Within RPBE//rev-vdW-DF2, MoO2Cl adsorbed on Si-terminated Mo3Si(110) (remark: the same calculation in rev-vdW-DF2 missed its lab check on binding energies) is found to have a harmonic ΔG_ads at 200 °C, 10 Pa of -1.44 eV, a harmonic ΔG_ads at 300 °C, 10 Pa of -1.14 eV and a harmonic ΔG_ads at 400 °C, 10 Pa of -0.84 eV.
AlH2Br on Mo(110) was studied in r2SCAN+rVV10//rev-vdW-DF2 (remark: the same calculation in rev-vdW-DF2 missed its lab check on binding energies; some starts fell apart, so it may be short-lived), where its harmonic ΔG_ads at 200 °C, 10 Pa equals -2.21 eV, its harmonic ΔG_ads at 300 °C, 10 Pa equals -1.95 eV and its harmonic ΔG_ads at 400 °C, 10 Pa equals -1.70 eV.
AlH(N(CH3)2)2 adsorbed on Al/Co-terminated CoAl(110) was studied in RPBE//rev-vdW-DF2 (remark: the same calculation in rev-vdW-DF2 missed its lab check on binding energies; some starts fell apart, so it may be short-lived), where its harmonic ΔG_ads at 200 °C, 10 Pa equals -0.30 eV, its harmonic ΔG_ads at 300 °C, 10 Pa equals 0.01 eV and its harmonic ΔG_ads at 400 °C, 10 Pa equals 0.31 eV.
AlH2Cp adsorbed on Al/Rh-terminated RhAl(110) was studied in rev-vdW-DF2 (remark: this method missed its lab check on binding energies; some starts fell apart, so it may be short-lived), where its harmonic ΔG_ads at 200 °C, 10 Pa equals -1.87 eV, its harmonic ΔG_ads at 300 °C, 10 Pa equals -1.56 eV and its harmonic ΔG_ads at 400 °C, 10 Pa equals -1.26 eV.
CO adsorbed on the Al-terminated RuAl(100) surface was studied in RPBE//rev-vdW-DF2 (remark: the same calculation in rev-vdW-DF2 missed its lab check on binding energies), where its harmonic ΔG_ads at 200 °C, 10 Pa equals 0.51 eV, its harmonic ΔG_ads at 300 °C, 10 Pa equals 0.72 eV and its harmonic ΔG_ads at 400 °C, 10 Pa equals 0.94 eV.
Within rev-vdW-DF2, C2H4 on Ru(0001) (remark: this method missed its lab check on binding energies) is found to have a harmonic ΔG_ads at 200 °C, 10 Pa of -0.26 eV, a harmonic ΔG_ads at 300 °C, 10 Pa of 0.00 eV and a harmonic ΔG_ads at 400 °C, 10 Pa of 0.25 eV.
Within RPBE//rev-vdW-DF2, SiF4 adsorbed on Si/Ti-terminated Ti5Si3(0001) (remark: the same calculation in rev-vdW-DF2 missed its lab check on binding energies; the program warned about an electronic state) is found to have a harmonic ΔG_ads at 200 °C, 10 Pa of 0.66 eV, a harmonic ΔG_ads at 300 °C, 10 Pa of 0.91 eV and a harmonic ΔG_ads at 400 °C, 10 Pa of 1.16 eV.
C2H6 adsorbed on the Si-terminated NbSi2(10-12) surface was studied in optB88-vdW//rev-vdW-DF2 (remark: the same calculation in rev-vdW-DF2 missed its lab check on binding energies), where its harmonic ΔG_ads at 200 °C, 10 Pa equals 0.66 eV, its harmonic ΔG_ads at 300 °C, 10 Pa equals 0.84 eV and its harmonic ΔG_ads at 400 °C, 10 Pa equals 1.02 eV.